Calculated properties

defect chalcopyrite zinc aluminum telluride, (100)-oriented surface, 2 Te termination above ZnAl2, from the bulk band edges
functional: r²SCAN+rVV10
EA: 4.1 eV

rhombohedral uranium tetrafluoride oxide (UOF4) in R3m, #160, (11-20)-oriented surface, 2 F termination above F, from the bulk band edges
functional: HSE06 hybrid DFT
EA: 6.1 eV

orthorhombic SiAs2 in Pbam, (010) surface, ending in As over 2 As, from the bulk band edges
functional: HSE06 hybrid DFT
EA: 3.8 eV

orthorhombic BiIn2IrO8 in Cmmm, #65, (010)-oriented surface, 2 O termination above BiIn2IrO4, from the bulk band edges
functional: r2SCAN meta-GGA
EA: 6.1 eV